Computed values

formula  space group  theory  remark  energy of mixing ΔE$_{mix}$ (reference states: LuBO$_3$ and GaBO$_3$, both in space group R$\bar{3}$c) [meV/atom]
rhombohedral GaLuB$_2$O$_6$  R$\bar{3}$, rhombohedral  HSE  doubtful: it includes the strain energy of another functional's geometry  -2.394